Relaxed structures from a DFT study of an N vacancy near the interface of Si3N4 on GaN(1-100)

They can include metastable forms and reference structures, such as a clean host or a free molecule. Learned potentials proposed many of the starting structures, and made any amorphous part.

A periodic cell (Ga160H36N299Si100, charge +3), relaxed in HSE06:
595
Lattice="12.7344 10.3688 0 -12.7344 10.3688 0 -0.7444 -0.0573 24.4299" pbc="T T T"
Ga -7.661 12.954 0.069
Ga 1.116 2.677 0.433
Ga -4.846 12.966 0.428
Ga 7.756 12.956 0.443
Ga -1.89 2.444 0.515
N 4.554 4.438 0.484
Ga -1.772 12.803 0.51
Ga 4.676 12.786 0.451
N 4.553 14.852 0.528
N -11.35 9.595 0.597
N 1.428 9.6 0.613
N -1.919 4.458 0.744
N -5.05 4.603 0.692
N 1.254 4.593 0.699
N -1.887 9.696 0.685
N 10.832 9.685 0.703
Ga 1.471 12.895 0.654
N -1.91 14.821 0.747
N -5.037 14.967 0.696
N 1.296 14.977 0.689
N -7.982 9.7 0.823
Ga -8.1 7.694 0.901
Ga -1.9 7.737 0.922
Ga 1.28 7.695 0.922
Ga 4.547 7.756 0.925
N 4.728 9.689 0.856
Ga 1.202 17.994 0.853
Ga -1.922 18.086 0.929
Ga -4.997 7.712 0.951
Ga 7.705 7.715 0.953
N 7.754 9.65 0.975
N -4.968 9.658 0.967
N -0.226 1.922 1.546
Ga -0.191 10.34 1.517
Ga 12.503 10.323 1.535
N -3.38 12.313 1.541
N -6.514 12.373 1.516
Ga 2.939 5.117 1.562
Ga -9.725 9.746 1.611
Ga 3.029 10.349 1.636
N -0.184 12.295 1.55
N 3.09 12.309 1.597
N 9.303 12.312 1.554
N 6.24 12.363 1.582
Ga 2.954 15.523 1.568
Ga -3.472 5.14 1.737
Ga 6.126 5.145 1.687
Ga -0.338 5.178 1.706
N 2.911 7.052 1.749
Ga -3.373 10.373 1.733
Ga 9.332 10.372 1.743
Ga -3.449 15.51 1.742
Ga -0.306 15.5 1.694
Ga 6.111 15.479 1.69
N 2.909 17.553 1.735
N -6.601 7.055 1.845
N -0.319 7.117 1.845
N 6.092 7.063 1.831
Ga -6.509 10.432 1.779
Ga 6.211 10.427 1.796
N -3.443 7.079 1.876
N -3.469 17.444 1.877
N -0.342 17.461 1.851
Ga -0.256 2.567 3.442
N 2.954 4.511 3.441
N -0.212 9.73 3.418
Ga -3.395 12.929 3.448
Ga -0.218 12.909 3.437
Ga 3.016 12.943 3.444
Ga -6.559 12.962 3.424
N 2.965 14.914 3.428
N -0.22 20.091 3.418
N -3.438 4.5 3.543
N -0.259 4.504 3.51
N -9.771 9.698 3.484
N -3.385 9.719 3.546
N 2.97 9.699 3.464
Ga 6.171 12.939 3.463
Ga 9.314 12.928 3.455
N -6.618 14.884 3.498
N -3.436 14.866 3.544
N -0.252 14.861 3.509
N 6.124 14.88 3.511
Ga 2.932 7.744 3.569
Ga -6.598 7.751 3.626
Ga -3.426 7.755 3.649
Ga -0.268 7.781 3.623
Ga 6.126 7.763 3.619
N -6.578 9.728 3.564
N 6.157 9.719 3.585
N 9.343 9.714 3.555
Ga 2.926 18.045 3.62
Ga -0.274 18.12 3.622
Ga 9.299 7.752 3.651
Ga 2.965 2.688 3.873
N -1.811 1.928 4.389
N 1.346 1.919 4.39
Ga 1.321 5.181 4.425
Ga 4.559 5.189 4.443
Ga -11.39 10.322 4.396
Ga -8.178 10.33 4.444
Ga 10.94 10.345 4.434
Ga -1.777 10.351 4.427
Ga 1.374 10.357 4.383
Ga 4.542 10.357 4.445
N -8.153 12.292 4.389
N -5 12.307 4.382
N -1.806 12.298 4.388
N 1.397 12.312 4.364
N 4.578 12.309 4.409
N 7.748 12.303 4.417
Ga 1.355 15.498 4.414
Ga 4.538 15.516 4.441
Ga -5.025 5.155 4.472
Ga -1.85 5.152 4.475
N -8.205 7.111 4.497
N -5.024 7.11 4.528
N -1.835 7.104 4.531
N 1.345 7.113 4.478
N 4.515 7.117 4.49
N 7.699 7.105 4.526
Ga -4.973 10.356 4.468
Ga 7.75 10.355 4.481
Ga -5.015 15.528 4.468
Ga -1.831 15.51 4.468
N -1.844 17.468 4.532
N 1.332 17.465 4.49
N 1.371 4.511 6.25
N -11.369 9.702 6.228
N 1.37 9.709 6.223
Ga 1.381 12.929 6.242
Ga -1.822 2.556 6.27
Ga 1.339 2.566 6.32
N -5.017 4.517 6.293
N -1.83 4.504 6.296
N 4.543 4.518 6.261
Ga -8.195 7.749 6.336
Ga 1.357 7.755 6.314
Ga 4.534 7.764 6.328
Ga 7.713 7.751 6.349
N -8.198 9.713 6.261
N -4.988 9.707 6.273
N -1.787 9.701 6.258
N 4.537 9.714 6.266
N 7.744 9.703 6.286
N 10.943 9.697 6.262
Ga -8.144 12.945 6.323
Ga -4.986 12.937 6.264
Ga -1.803 12.924 6.263
Ga 4.564 12.94 6.27
Ga 7.737 12.937 6.281
N -5.021 14.882 6.286
N -1.829 14.874 6.294
N 1.375 14.883 6.254
N 4.546 14.894 6.272
Ga 1.35 18.104 6.324
Ga -5.014 7.749 6.35
Ga -1.833 7.744 6.351
Ga -1.839 18.105 6.352
N -0.227 1.91 7.205
Ga -3.431 5.143 7.238
Ga -0.232 5.144 7.212
Ga 2.957 5.164 7.215
Ga 6.138 5.166 7.232
N -6.611 7.117 7.246
N -3.43 7.096 7.246
N -0.228 7.094 7.217
N 2.943 7.11 7.218
N 6.116 7.114 7.241
Ga -9.792 10.339 7.186
Ga -6.585 10.345 7.172
Ga -3.384 10.338 7.175
Ga -0.199 10.336 7.192
Ga 9.342 10.336 7.183
Ga 2.944 10.353 7.183
Ga 6.141 10.357 7.172
N -9.77 12.304 7.179
N -6.573 12.303 7.207
N -3.398 12.292 7.182
N -0.203 12.289 7.183
N 2.967 12.306 7.185
N 6.147 12.312 7.21
N 9.334 12.291 7.196
Ga -3.427 15.509 7.232
Ga -0.222 15.501 7.204
Ga 2.959 15.521 7.213
Ga 6.133 15.528 7.233
N -3.437 17.462 7.245
N -0.236 17.46 7.223
N 2.944 17.48 7.222
Ga -0.211 20.69 7.204
N -0.214 4.484 9.034
N 2.978 4.53 9.047
N -9.78 9.711 9.008
N -6.588 9.722 8.973
N -3.394 9.68 8.978
N -0.185 9.682 9.02
N 2.955 9.711 9.007
N 6.146 9.724 8.975
N 9.34 9.678 8.984
Ga 2.977 12.953 9.041
N -0.214 14.855 9.032
N -0.188 20.047 9.028
Ga -0.208 2.534 9.078
Ga -3.397 2.551 9.061
N -3.444 4.499 9.068
Ga -3.452 7.725 9.086
Ga -0.247 7.727 9.051
Ga -9.787 7.751 9.057
Ga -6.605 7.765 9.087
Ga 2.947 7.757 9.053
Ga 6.127 7.77 9.083
Ga -3.391 12.92 9.051
Ga -0.194 12.903 9.054
Ga -9.758 12.953 9.054
Ga -6.569 12.961 9.083
Ga 6.156 12.961 9.075
N -6.595 14.901 9.058
N -3.446 14.867 9.062
N 2.979 14.902 9.051
N 6.141 14.905 9.063
Ga -3.455 18.092 9.085
Ga -0.25 18.088 9.056
N -1.845 7.047 9.94
N 1.347 7.092 9.946
Ga -4.98 10.348 9.875
Ga -1.802 10.289 9.91
Ga 7.75 10.349 9.878
Ga 10.927 10.285 9.919
Ga -8.171 10.397 9.876
Ga 4.562 10.402 9.875
N -1.849 17.414 9.943
N 1.347 17.461 9.949
N -1.797 1.872 9.978
N 1.412 1.906 9.993
Ga -1.83 5.094 9.96
Ga 1.373 5.134 9.97
Ga 4.573 5.177 10.02
N -8.205 7.128 9.985
N -5.042 7.105 10.04
N 4.528 7.126 9.981
N 7.688 7.104 10.037
Ga -11.343 10.318 10.001
Ga 1.394 10.323 9.996
N -1.79 12.244 9.964
N -4.974 12.311 9.994
N 1.414 12.277 9.992
N 7.755 12.312 9.999
N -8.183 12.358 10.005
N 4.548 12.361 10.008
Ga -5.027 15.523 10.049
Ga -1.827 15.461 9.954
Ga 1.374 15.499 9.968
Ga 4.572 15.543 10.022
Ga -5.029 5.153 10.053
N -4.977 9.683 11.636
N 7.757 9.682 11.64
N -8.122 9.777 11.643
N 4.613 9.778 11.642
N -1.787 9.585 11.685
N 10.944 9.583 11.693
Ga -1.766 2.456 11.841
Ga 1.456 2.522 11.846
N -1.834 4.397 11.758
N 1.404 4.466 11.785
Ga -1.902 7.643 11.768
Ga 1.293 7.735 11.757
Ga -8.252 7.821 11.792
Ga 4.484 7.824 11.788
Ga -1.759 12.827 11.827
Ga 1.458 12.893 11.84
N -1.833 14.769 11.754
N 1.404 14.837 11.786
Ga -1.903 18.01 11.771
Ga 1.294 18.101 11.76
N -5.077 4.545 11.91
N 4.607 4.615 11.879
Ga -5.081 7.761 11.904
Ga 7.651 7.762 11.901
N -11.303 9.691 11.856
N 1.432 9.692 11.854
Ga -8.17 13.039 11.88
Ga -4.935 12.963 11.864
Ga 4.563 13.039 11.878
Ga 7.795 12.962 11.868
N -5.077 14.915 11.905
N 4.607 14.986 11.883
Ga -6.509 10.412 12.544
Ga 6.224 10.414 12.547
N -0.301 6.96 12.636
Ga -3.374 10.146 12.615
Ga 9.356 10.144 12.625
N -6.561 12.333 12.645
N 6.17 12.334 12.649
N -0.3 17.332 12.642
Ga -0.237 4.961 12.714
N 2.854 7.099 12.701
Ga -0.23 10.246 12.749
Ga -0.236 15.333 12.711
N 2.852 17.47 12.709
N -0.098 1.848 12.756
Ga -3.404 4.957 12.796
Ga 2.943 5.167 12.763
N -3.464 6.938 12.766
Ga -12.966 10.243 12.752
Ga -9.597 10.332 12.77
Ga 3.137 10.334 12.768
N -3.351 12.107 12.783
N 9.378 12.103 12.795
N -0.097 12.222 12.752
Ga -3.403 15.328 12.791
Ga 2.941 15.536 12.766
N -3.466 17.31 12.767
N -6.733 7.369 12.936
N 6.001 7.369 12.933
Ga -6.616 5.299 13.044
Ga 6.12 5.302 13.042
N -9.702 12.296 12.98
N 3.033 12.298 12.98
H -6.568 12.508 13.65
H 6.16 12.508 13.654
N -8.887 9.163 14.138
N 3.847 9.161 14.135
H -0.77 9.865 14.137
H -0.775 20.237 14.14
Si -10.063 7.983 14.234
Si 2.675 7.978 14.226
N -3.766 9.195 14.195
N 8.961 9.197 14.208
Si -0.297 7.421 14.304
Si -0.296 17.797 14.309
N -3.429 3.881 14.377
N -0.307 4.043 14.355
N 3.174 4.348 14.412
Si -3.455 7.54 14.444
Si -7.275 8.552 14.353
Si 5.459 8.553 14.352
N -6.359 9.968 14.368
N 6.373 9.969 14.372
N -3.426 14.253 14.371
N -0.302 14.42 14.354
N 3.171 14.718 14.416
Si -3.455 17.911 14.445
Si -3.152 2.191 14.515
Si -0.107 2.383 14.462
Si -3.147 12.563 14.502
Si -0.102 12.758 14.458
N 1.063 8.445 14.615
Si -9.823 13.036 14.649
Si 2.913 13.036 14.649
N 1.06 18.826 14.624
N -1.852 7.505 14.967
N -6.713 15.369 14.99
N 6.018 15.369 14.992
N -1.853 17.881 14.966
N -1.566 1.773 15.126
N -1.564 12.148 15.117
Si -4.849 10.038 15.174
Si 7.878 10.041 15.188
N 1.402 2.153 15.399
N 0.287 6.289 15.43
N 1.404 12.519 15.395
N 0.287 16.672 15.441
Si 4.479 4.427 15.522
N -4.308 6.316 15.491
H -1.557 11.222 15.525
H 11.173 11.215 15.53
Si 4.475 14.798 15.527
N -4.308 16.689 15.49
N -4.143 11.595 15.614
N 8.586 11.598 15.633
N 2.883 7.146 15.688
N 2.876 17.527 15.699
N -7.154 7.579 15.757
N 5.582 7.578 15.752
N -8.466 13.028 15.807
N 4.271 13.03 15.81
Si -3.551 4.681 15.861
Si -0.361 4.824 15.853
H -1.795 7.259 15.947
Si -3.547 15.054 15.856
Si -0.358 15.202 15.851
H -1.796 17.644 15.947
Si -5.971 6.304 16.026
Si 6.765 6.309 16.025
Si 1.282 7.445 16.092
Si 1.276 17.831 16.108
N -1.953 4.842 16.526
N -5.025 9.031 16.528
H -5.398 13.892 16.47
H 7.33 13.889 16.459
N -1.952 15.233 16.519
N 7.695 9.047 16.551
Si -8.534 7.125 16.691
Si 4.203 7.118 16.686
H -5.997 8.775 16.664
H 6.723 8.788 16.681
N -4.481 3.56 16.887
N -10.508 10.486 16.904
N 2.232 10.479 16.896
N -4.467 13.924 16.883
N 4.27 5.376 16.986
N 4.264 15.751 16.988
Si 1.621 1.763 17.136
H 1.575 4.881 17.13
Si 1.621 12.124 17.13
H 1.582 15.239 17.118
N 0.64 4.506 17.245
N 0.644 14.873 17.235
Si -4.07 12.245 17.274
Si 8.649 12.253 17.296
Si -8.308 12.616 17.465
Si 4.421 12.615 17.471
N 0.808 8.021 17.572
H -2.806 9.764 17.571
H 9.91 9.786 17.596
N 0.81 18.405 17.596
N -6.117 6.255 17.892
N 6.62 6.264 17.891
Si -4.184 9.454 17.926
Si -11.694 9.738 17.871
Si 1.043 9.721 17.851
N -0.685 9.94 17.943
Si 8.531 9.474 17.951
N -7.946 10.978 18.026
N 4.783 10.975 18.031
N -0.688 20.319 17.97
Si -1.851 5.324 18.135
N -8.894 8.117 18.079
N 3.851 8.1 18.077
Si 3.434 9.846 18.093
Si -9.303 9.86 18.098
N -9.883 12.892 18.146
N 2.846 12.891 18.139
Si -1.853 15.713 18.13
Si 5.385 5.098 18.239
N -7.1 13.664 18.222
N 5.609 13.667 18.25
Si 5.371 15.467 18.246
N 0.244 1.996 18.28
N -2.638 2.115 18.29
N -1.808 7.018 18.317
N -4.978 11.025 18.274
N 7.738 11.042 18.312
N 0.241 12.361 18.263
N -2.629 12.475 18.27
N -1.796 17.404 18.345
Si -0.642 8.207 18.464
Si -0.632 18.591 18.503
Si -1.238 1.057 18.707
Si 0.374 3.693 18.726
Si -1.229 11.413 18.695
Si 0.37 14.058 18.711
H 2.341 6.186 18.878
N -4.258 8.068 18.948
H 2.321 16.572 18.881
N -3.384 5.121 18.986
N 8.47 8.078 18.963
Si -6.502 10.632 18.981
Si 6.208 10.651 19.024
N -3.388 15.504 18.976
N 2.096 9.851 19.233
N -1.154 14.575 19.24
N -1.146 4.201 19.268
Si -5.861 7.5 19.251
Si 6.865 7.513 19.264
N -10.634 9.89 19.251
Si -2.761 3.513 19.422
Si -3.185 6.832 19.383
Si 3.435 7.001 19.404
N -6.674 8.999 19.382
N 6.048 9.01 19.408
Si -2.769 13.882 19.389
Si -3.189 17.21 19.389
Si 3.412 17.392 19.4
N 4.779 5.851 19.702
N 4.763 16.249 19.698
Si 2.779 2.891 19.856
N 1.569 4.154 19.932
H -5.211 4.331 19.877
Si -6.915 13.139 19.876
Si 5.783 13.152 19.914
Si 2.758 13.254 19.851
N 1.564 14.533 19.913
H -5.224 14.741 19.894
N -0.139 8.367 20.076
H -7.409 8.923 20.077
H 5.332 8.93 20.123
N -0.122 18.781 20.119
N -1.677 10.831 20.358
N 11.055 10.858 20.377
Si 1.488 8.926 20.503
Si -11.235 8.992 20.543
N -6.661 11.541 20.469
N 5.997 11.553 20.511
N -8.393 13.624 20.493
N 4.301 13.666 20.518
N -5.779 14.228 20.584
N 6.976 14.199 20.579
N 2.837 7.841 20.806
N -9.916 7.868 20.812
N -3.281 13.196 20.918
H -0.652 13.688 20.916
N -3.247 2.842 20.965
H -0.576 3.247 21.013
N -2.755 6.883 21.008
N -5.832 7.209 20.985
N 6.883 7.226 20.999
N 2.105 12.174 20.982
N -2.762 17.252 21.015
Si 4.807 4.789 21.09
N -10.55 12.201 21.051
Si 4.766 15.206 21.093
H -2.044 6.178 21.21
Si -0.852 9.511 21.157
H -2.052 16.546 21.218
Si -0.857 19.915 21.186
H -5.656 6.254 21.26
H 7.09 6.279 21.279
H 2.714 11.435 21.295
H -9.841 11.596 21.442
Si 1.744 15.334 21.447
Si 1.76 4.988 21.456
Si -2.112 12.074 21.545
Si -2.1 1.707 21.586
N -0.639 12.909 21.568
N -0.586 2.483 21.688
N 0.705 9.776 21.802
N -12.042 9.885 21.837
N 3.365 5.203 21.853
Si -4.696 13.607 21.855
Si 8.029 13.599 21.872
N 3.339 15.673 21.86
Si 0.959 12.67 22.139
Si 1.048 2.333 22.197
Si -6.769 11.334 22.216
N 1.172 6.406 22.339
Si 5.885 11.383 22.291
Si -2.94 7.829 22.378
Si -5.775 8.238 22.417
Si 6.933 8.266 22.432
H -1.171 14.256 22.445
N 1.139 16.734 22.355
Si -2.948 18.195 22.386
H -1.158 3.919 22.462
Si 2.621 7.479 22.487
N -1.749 9.063 22.525
Si 2.632 17.742 22.46
N -1.757 19.438 22.539
N -4.214 9.026 22.644
N -6.972 9.565 22.639
N 1.225 3.949 22.695
N 8.514 9.024 22.659
N 5.743 9.59 22.673
N 1.248 14.265 22.659
N -7.162 15.182 22.703
N 5.567 15.21 22.672
N -4.293 4.602 22.857
N -1.285 4.854 22.862
N -5.597 12.46 22.888
N 7.12 12.473 22.907
N -4.288 14.964 22.857
N -1.28 15.191 22.867
N -10.045 9.165 23.115
N 2.691 9.186 23.108
N -8.264 11.597 23.162
N -2.6 11.69 23.189
N 10.134 11.683 23.223
N 4.437 11.627 23.312
Si 0.316 5.263 23.399
Si 4.067 5.318 23.395
Si -2.896 10.02 23.376
Si 9.819 10.011 23.394
Si -11.478 10.091 23.404
Si 1.215 10.076 23.377
Si 0.333 15.522 23.405
Si 4.076 15.653 23.425
Si -5.752 5.324 23.513
Si -8.531 9.898 23.473
Si 4.189 9.928 23.531
Si -5.738 15.7 23.517
Si -2.794 5.165 23.568
N -5.843 7.022 23.64
N 6.882 7.024 23.64
N 1.018 11.75 23.561
Si -2.779 15.521 23.574
N -2.837 6.825 23.73
N -8.976 6.921 23.667
N 3.725 6.927 23.677
N -11.491 11.818 23.699
N -2.84 17.183 23.731
H -0.033 17.257 23.978
H -0.011 6.778 24.104
H -5.752 9.847 24.409
H 6.949 9.85 24.421
